| compound | system | theory | remark | result |
|---|---|---|---|---|
| the 180° domain wall on (21-30) in wurtzite CuBr | an IDB* with a kink every 2½ cells, whose step moves those kinks | r2SCAN+rVV10 | not checked against measurements; the cell's two walls may interact | wall energy -15.6 mJ/m²; barrier for the whole wall to move one step 41.6 mJ/m²; field that removes the barrier for the whole wall to move at 0 K 17 MV/cm |
| the 180° domain wall on (010) in polar orthorhombic (Pca21) Hf0.5Zr0.5O2 | with the tetragonal pattern reversed and the polar layers in register, which is locally Pbca, cations ordered in planes that alternate along c, at +1% biaxial strain across the polar axis | LDA on r2SCAN+rVV10 geometries | not checked against measurements | wall energy -18.1 mJ/m²; barrier for the whole wall to move one step (with oxygen crossing the cation plane) 225.8 mJ/m² |
| 180° ferroelectric domain wall parallel to (010) in the polar orthorhombic (Pca2_1) phase of HfO₂ | with the tetragonal pattern reversed and the polar layers in register, which is locally Pbca, strained across the polar axis by +3% along a and 0% along b | r²SCAN | not checked against measurements | wall energy 28.1 mJ/m²; barrier for the whole wall to move one step (with oxygen crossing the cation plane) 251.2 mJ/m²; change in polarization across the wall (with oxygen crossing the cation plane) 148.5 μC/cm² |
| 180° DW on (100) in tetragonal KNbO₃ | at -2% biaxial strain across the polar axis | r²SCAN | not checked against measurements | wall energy 30.9 mJ/m²; change in polarization across the wall 115.3 μC/cm² |
| 180° domain wall on the (314̄0) plane in wurtzite SiC | an IDB* with a kink every 3½ cells, whose step moves those kinks, at -4% biaxial strain across the polar axis | HSE06 on r2SCAN+rVV10 geometries | not checked against measurements | wall energy 642.7 mJ/m²; barrier for the whole wall to move one step 360.8 mJ/m² |
| 180° ferroelectric domain wall parallel to (100) in the polar orthorhombic (Pca2_1) phase of ZrO₂ | with the tetragonal pattern kept and the polar layers in register, at -1% biaxial strain across the polar axis | LDA on r2SCAN+rVV10 geometries | not checked against measurements | wall energy 217.1 mJ/m²; barrier for the whole wall to move one step (with oxygen staying in its cation tetrahedron) 57.8 mJ/m² |
| 180° (101̄0) domain wall in the R3c phase of LiNbO₃ | the X wall, at +1% biaxial strain across the polar axis | LDA on r2SCAN+rVV10 geometries | not checked against measurements; the cell's two walls differ | wall energy 130 mJ/m²; barrier for the whole wall to move one step 16.4 mJ/m² |
| 180° domain wall on the (101̄0) plane in wurtzite AlN | the zigzag inversion boundary IDB*, at +4% biaxial strain across the polar axis | PBEsol | not checked against measurements | wall energy 201 mJ/m²; barrier for the whole wall to move one step 300.8 mJ/m²; change in polarization across the wall 227.6 μC/cm² |
| 180° domain wall on the (112̄0) plane in wurtzite LiI | the armchair inversion boundary | HSE06 on r2SCAN+rVV10 geometries | not checked against measurements | wall energy 24.7 mJ/m²; barrier for the whole wall to move one step 27.7 mJ/m² |
| the 180° domain wall on (11-20) in R3c LiNb0.636Ta0.364O3 | the Y wall, one random arrangement of 220 sites | r2SCAN+rVV10 | not checked against measurements | wall energy 136 mJ/m²; mean barrier for the wall to move one step, held flat 32 mJ/m² |
| 180° domain wall on the (112̄0) plane in wurtzite Al₀.₇₅₀In₀.₂₅₀N | the armchair inversion boundary, one random arrangement of 240 sites | PBEsol on r2SCAN+rVV10 geometries | not checked against measurements | wall energy 294 mJ/m²; mean barrier for the wall to move one step, held flat 267 mJ/m² |
| 180° domain wall on the (101̄0) plane in wurtzite Al₀.₅₇₄Zn₀.₂₁₃Ti₀.₂₁₃N | the zigzag inversion boundary IDB*, one random arrangement of 216 sites | r2SCAN on r2SCAN+rVV10 geometries | not checked against measurements | wall energy 205 mJ/m² |
| the 180° domain wall on (100) in polar orthorhombic (Pca21) Hf0.75Ce0.25O2 | with the tetragonal pattern kept and the polar layers shifted by half a cell, cations ordered with one Ce in each 12-atom cell | r²SCAN | not checked against measurements; the cell's two walls may interact | wall energy 255.5 mJ/m²; barrier for the whole wall to move one step (with oxygen staying in its cation tetrahedron) 41.2 mJ/m² |
| 180° domain wall on the (101̄0) plane in wurtzite Al₀.₈₃₃Gd₀.₁₆₇N | the zigzag inversion boundary IDB*, one random arrangement of 216 sites | LDA on r2SCAN+rVV10 geometries | not checked against measurements | wall energy 193 mJ/m²; mean barrier for the wall to move one step, held flat 483 mJ/m² |
| 180° domain wall on the (112̄0) plane in wurtzite ZnS | the armchair inversion boundary, at -2% biaxial strain across the polar axis | r²SCAN | not checked against measurements | wall energy 213.8 mJ/m²; barrier for the whole wall to move one step 151.7 mJ/m²; change in polarization across the wall 134.4 μC/cm² |
| the 180° domain wall on (31-40) in wurtzite GaN | an IDB* with a kink every 3½ cells, whose step moves those kinks, at -3% biaxial strain across the polar axis | r2SCAN+rVV10 | not checked against measurements | wall energy 452.6 mJ/m²; barrier for the whole wall to move one step 199.2 mJ/m²; field that removes the barrier for the whole wall to move at 0 K 32 MV/cm; change in polarization across the wall 294.6 μC/cm² |
| the 180° domain wall on (10-10) in wurtzite Al0.926Mg0.037Hf0.037N | the zigzag inversion boundary IDB*, one random arrangement of 216 sites | LDA on r2SCAN+rVV10 geometries | not checked against measurements | wall energy 238 mJ/m²; mean barrier for the wall to move one step, held flat 465 mJ/m² |
| 180° ferroelectric domain wall parallel to (010) in the polar orthorhombic (Pca2_1) phase of Hf₀.₈₂₁Y₀.₀₈₉Nb₀.₀₈₉O₂ | with the tetragonal pattern reversed and the polar layers in register, which is locally Pbca, one random arrangement of 168 sites | r2SCAN+rVV10 | not checked against measurements | wall energy -39 mJ/m²; mean barrier for the wall to move one step, held flat (with oxygen crossing the cation plane) 270 mJ/m² |
| the 180° domain wall on (10-10) in wurtzite Al0.741Zn0.130Hf0.130N | the zigzag inversion boundary IDB*, one random arrangement of 216 sites | HSE06 on r2SCAN+rVV10 geometries | not checked against measurements | wall energy 176 mJ/m²; mean barrier for the wall to move one step, held flat 364 mJ/m² |
| 180° domain wall on the (101̄0) plane in wurtzite BN | the zigzag inversion boundary IDB* | LDA on r2SCAN+rVV10 geometries | not checked against measurements | wall energy 874.9 mJ/m² |
| the 180° domain wall on (31-40) in wurtzite ZnO | an IDB* with a kink every 3½ cells, whose step moves those kinks, at +1% biaxial strain across the polar axis | LDA on r2SCAN+rVV10 geometries | not checked against measurements | wall energy 194.5 mJ/m²; barrier for the whole wall to move one step 61.4 mJ/m² |
| the 180° domain wall on (10-10) in wurtzite Al0.917Gd0.083N | the zigzag inversion boundary IDB*, one random arrangement of 216 sites | PBEsol on r2SCAN+rVV10 geometries | not checked against measurements | wall energy 183 mJ/m²; mean barrier for the wall to move one step, held flat 490 mJ/m² |
| the 180° domain wall on (110) in tetragonal BaTiO3 | at -1.5% biaxial strain across the polar axis | r²SCAN | not checked against measurements | wall energy 26.9 mJ/m²; barrier for the whole wall to move one step 86.1 mJ/m²; change in polarization across the wall 97.2 μC/cm² |
| 180° domain wall on the (101̄0) plane in wurtzite Al₀.₇₅₀Mg₀.₁₆₇Ta₀.₀₈₃N | the zigzag inversion boundary IDB*, one random arrangement of 216 sites | PBEsol on r2SCAN+rVV10 geometries | not checked against measurements | wall energy 181 mJ/m²; mean barrier for the wall to move one step, held flat 295 mJ/m² |
| 180° ferroelectric domain wall parallel to (110) in the polar orthorhombic (Pca2_1) phase of Hf₀.₇₅Zr₀.₂₅O₂ | with the tetragonal pattern kept and the polar layers in register, cations ordered with one Zr in each 12-atom cell | LDA on r2SCAN+rVV10 geometries | not checked against measurements; the cell's two walls differ | wall energy 363.8 mJ/m²; barrier for the whole wall to move one step (with oxygen staying in its cation tetrahedron) 75.8 mJ/m² |
| 180° domain wall on the (101̄0) plane in wurtzite Al₀.₃₃₃Sc₀.₃₃₃Ga₀.₃₃₃N | the zigzag inversion boundary IDB*, one random arrangement of 216 sites | LDA on r2SCAN+rVV10 geometries | not checked against measurements | wall energy 193 mJ/m²; mean barrier for the wall to move one step, held flat 337 mJ/m² |
| 180° domain wall on the (101̄0) plane in wurtzite Al₀.₇₄₁Mg₀.₁₃₀Zr₀.₁₃₀N | the zigzag inversion boundary IDB*, one random arrangement of 216 sites | HSE06 on r2SCAN+rVV10 geometries | not checked against measurements | wall energy 158 mJ/m²; mean barrier for the wall to move one step, held flat 331 mJ/m² |
| the 180° domain wall on (10-10) in wurtzite Al0.750Ga0.250N | the zigzag inversion boundary IDB*, one random arrangement of 216 sites | LDA on r2SCAN+rVV10 geometries | not checked against measurements | wall energy 289 mJ/m²; mean barrier for the wall to move one step, held flat 547 mJ/m² |
| 180° (101̄0) domain wall in the R3c phase of LiTaO₃ | the X wall, at -2% biaxial strain across the polar axis | r2SCAN+rVV10 | not checked against measurements; the cell's two walls differ | wall energy 110.7 mJ/m²; barrier for the whole wall to move one step 24.8 mJ/m²; field that removes the barrier for the whole wall to move at 0 K 5.2 MV/cm |
| 180° domain wall on the (112̄0) plane in wurtzite MgTe | the armchair inversion boundary | r²SCAN | not checked against measurements | wall energy 77.3 mJ/m²; barrier for the whole wall to move one step 85.3 mJ/m²; change in polarization across the wall 86.9 μC/cm² |
| 180° domain wall on the (101̄0) plane in wurtzite Al₀.₉₂₆Ca₀.₀₃₇Hf₀.₀₃₇N | the zigzag inversion boundary IDB*, one random arrangement of 216 sites | HSE06 on r2SCAN+rVV10 geometries | not checked against measurements | wall energy 205 mJ/m²; mean barrier for the wall to move one step, held flat 484 mJ/m² |
| the 180° domain wall on (100) in tetragonal PbTi0.500Zr0.500O3 | one random arrangement of 180 sites | LDA on r2SCAN+rVV10 geometries | not checked against measurements; the walls aren't all flat | wall energy 113 mJ/m² |